Simulation summary

r2SCAN gives ordered PtPdGe0.5Si1.5 in Pm (+4.5% shear, axes [100] and [010]) a N(E) within ~0.2 eV of EF of 0.244 states/eV per atom, a strain-induced change in total energy of 6.865 meV atom⁻¹ and a σ_shear of 3.185 GPa.